{"formula": "gas-phase dissociation Co(allyl)(CO)⁻ → Co(CO) + allyl⁻", "xc": "ωB97M-V//ωB97X-D3(BJ)", "remark": "not checked against measurements; spin-contaminated", "0 K dissociation energy [eV]": 3.14}
{"formula": "substitutionally Pb-doped Σ5 (210)[001] symmetric tilt GB in fcc Al", "case": "coverage of 1 Pb per 0.18 nm² of grain boundary, strained in tension perpendicular to the boundary at 0 K without Poisson contraction, 32-site bicrystal supercell with a smallest lateral dimension of 4.0 Å and boundaries separated by 15 Å", "xc": "DFT-PBEsol", "remark": "not checked against measurements; usually a few % past an instability", "theoretical tensile strength (peak normal stress) [GPa]": 6.4}
{"formula": "zincite (ZnO)", "case": "Cr atom occupying a Zn lattice site (CrZn), charge +2, spin 1, about C3v symmetry, nucleus: Zn with 4 O at 1.94 to 2.11 Å, 3.27 Å from the atom with the most spin, mean of 9 alike", "xc": "DFT-HSE06", "remark": "the isotropic part lacks core polarization", "⁶⁷Zn isotropic hyperfine interaction A_iso [MHz]": 2.31, "⁶⁷Zn anisotropic hyperfine constant b (A∥ = a + 2b) [MHz]": 0.22}
{"formula": "S + Ir system (two neutral atoms in free space)", "case": "pair energy minus the sum of the isolated-atom energies, lowest state found", "xc": "scalar-relativistic ωB97M-V", "remark": "not checked against measurements", "interatomic potential energy U(r) at r = 0.3 Å [eV]": 7221.7, "interatomic potential energy U(r) at r = 0.35 Å [eV]": 4842.5, "interatomic potential energy U(r) at r = 0.4 Å [eV]": 3356.3, "interatomic potential energy U(r) at r = 0.45 Å [eV]": 2371.2, "interatomic potential energy U(r) at r = 0.5 Å [eV]": 1707.4, "interatomic potential energy U(r) at r = 0.6 Å [eV]": 943.6}
{"formula": "Ga vacancy near the interface of Al2O3 on GaN(0001)", "case": "GaN (0001) Ga-face against Al2O3, interface 1, 6.1 Å into GaN, site bonded to 4 N", "xc": "DFT-HSE06", "remark": "one site in one model; a broken-symmetry spin state", "total spin moment in charge state +1 [μ_B]": 0.00, "shortest N-N distance across the vacancy in charge state +1 [angstrom]": 3.59, "maximum on-site spin moment from Hirshfeld partitioning, on N, charge state +1 [μ_B]": 0.76}
{"formula": "bare α-Al2O3 (0001) substrate", "case": "C atom (bonded to H, O and 2 C) of intact adsorbed iPrOH, coverage = 0.73/nm2", "xc": "HSE06 ΔSCF on r²SCAN+rVV10 geometries", "remark": "not checked against measurements", "core-level C 1s binding-energy shift (relative to C bonded to H, O and 2 C in gaseous iPrOH) [eV]": 0.57}
{"formula": "the gas-phase ligand exchange Pt(acac)2 + AlH3 → PtH(acac) + AlH2(acac)", "case": "acac: acetylacetonate", "xc": "PBE0-D3(BJ)//ωB97X-D3(BJ)", "remark": "not checked against measurements", "ΔH_rxn at 298 K [kJ/mol]": -94.2}
{"formula": "amorphous In-Ga-Zn-O (In:Ga:Zn = 5:1:3)", "case": "H atom (neighbours In at 1.71 Å (which has 3 O), In at 2.39 Å (5 O); nearest O at 2.37 and 2.43 Å) at an O vacancy holding two H (charge 0; as two H on metals; the missing O was bonded to 3 In and 1 Ga; nearest metals Ga at 1.9 Å, In at 2.3 Å, In at 2.3 Å, In at 2.4 Å and In at 3.5 Å)", "xc": "HSE06 on r²SCAN geometries", "remark": "such values missed their lab check, which had only other elements; a learned potential made the glass", "²H QCC (C_Q) [MHz]": 0.060, "ηQ": 0.31}
{"formula": "an O vacancy in amorphous In-Ga-Zn oxide (In:Ga:Zn = 3:1:1)", "case": "168-atom sample no. 8", "xc": "HSE06 (relaxed in HSE06) + transition-state theory with r²SCAN prefactors", "remark": "a learned potential made the glass; not checked against measurements", "log10 of the defect diffusion coefficient in cm²/s for charge state +2 at 100 °C": -23.0, "log10 of the defect diffusion coefficient in cm²/s for charge state +2 at 200 °C": -18.5, "log10 of the defect diffusion coefficient in cm²/s for charge state +2 at 300 °C": -15.7, "log10 of the defect diffusion coefficient in cm²/s for charge state +2 at 400 °C": -13.7}
{"formula": "diamond cubic Si", "sg": "No. 227", "case": "Hf at an interstitial site (Hf_i), total magnetization (μB): 3 for q = +1, 2 for q = 0", "measured": "Si (Fd-3m): defect level below the conduction band = 0.4 eV (single crystal, for Hf, donor, interstitial, DLTS)", "xc": "DFT-r2SCAN", "remark": "the spin is unsure; this method missed its lab check", "(1+/0) level relative to the valence band maximum [eV]": 0.57, "(1+/0) level's depth below the conduction band minimum [eV]": 0.20}
{"formula": "N absorbed interstitially just under the Si-terminated IrSi(011) surface", "case": "axes b < a < c, 1.3 N atoms/nm², most stable site 2.15 to 4.3 Å deep", "xc": "rev-vdW-DF2", "remark": "a whole plane shifted sideways, so it may depend on the slab's size", "maximum displacement of the host atoms [angstrom]": 0.71, "E_strain(host) [eV]": 1.35}
{"formula": "the reaction HI* + O* → OH* + I* on Ni/Si-terminated NiSi(111)", "xc": "optB88-vdW//rev-vdW-DF2", "remark": "not checked against measurements", "reaction energy for separately adsorbed reactants and products [eV]": -1.36}